First-principles data

GeInNaS4 (I-4, tetragonal) by MACE-MPA-0+D3(BJ) (machine-learned potential) → enthalpy of formation -0.7 eV atom⁻¹
Co3Ni4RuSi4 (Cm, monoclinic) by SevenNet-l3i5 (machine-learned potential) (remark: doubtful: it relaxed to a cell whose proportions differ from the given one's by over 8%) → enthalpy of formation -0.5 eV atom⁻¹
Sr2CoNbO6 (Fm-3m) by RPA@r2SCAN → enthalpy of formation -2.7 eV atom⁻¹
ClIZr (P1, triclinic), ordered, space group P1 by r2SCAN+D3(BJ) → enthalpy of formation -1.6 eV atom⁻¹
S3SeTiW (R3m, rhombohedral) by r2SCAN (remark: doubtful: it includes the strain energy of another functional's geometry) → enthalpy of formation -1.1 eV atom⁻¹
In3Ga3N2As4 (P3m1) by LDA → enthalpy of formation -0.1 eV atom⁻¹
MgO4Ru (I41/amd, tetragonal) by HSE06 → enthalpy of formation -1.3 eV atom⁻¹
AlIn3N6Sc2 (P3m1, trigonal) by HSE06 → enthalpy of formation -0.7 eV atom⁻¹
CaSnCl6 (R-3) by PET-OMat-S (machine-learned potential) → enthalpy of formation -1.6 eV atom⁻¹
In4AlP2As3 (R3m) by r2SCAN → enthalpy of formation -0.4 eV atom⁻¹
Zn4TeSSe2 (P1) by PET-OMat-S (machine-learned potential) → enthalpy of formation -0.6 eV atom⁻¹
AgCl3K (R-3c, rhombohedral), initial symmetry R-3c by SCAN+rVV10 → enthalpy of formation -1.3 eV atom⁻¹